Mg2Y3Ga [P-3m1] by DFT-PBEsol => E_form -0.28 eV/atom
ScPtAlGe [Cmcm] by DFT-PBEsol => E_form -0.88 eV/atom
YScRh2Te2 [P-4m2] by DFT-r2SCAN => hole effective mass (harmonic mean over directions) 0.179 m_0
CoI2, sheet by DFT-PBEsol => magnetization M 0.33 μ_B/atom
AlP [P63/mmc] by WC => cell volume per atom 19.5 A^3/atom
SrPtF6 [Fm-3m] by DFT-HSE06 => cell volume per atom 20.4 A^3/atom
UCd2O5 [C2/c] by DFT-r2SCAN => static k value 14.4
Mg5Sc3 [Cmmm] by DFT-PBEsol => E_form -0.03 eV/atom
Au2InBi2 [P21/m] by rMS-RPBEl (remark: doubtful: it includes the strain energy of another functional's geometry) => E_form -0.07 eV/atom
NbSe [P63/mmc], fixed NbS cell by DFT-PBEsol => bulk modulus 294 GPa
Pt6AgAu [P4/mmm], biaxial ε∥ = +1.5%, (001) plane by PET-OMat-S (machine-learned potential) => cell volume per atom 16.2 A^3/atom
MgCd2ZnS4 [P-42m] by DFT-PBEsol => lowest Γ-point phonon frequency excluding acoustic modes (imaginary reported as negative) 55.99 1/cm, ε∞ (isotropic average) 5.619, long-wavelength refractive index n∞ averaged over polarisation directions 2.370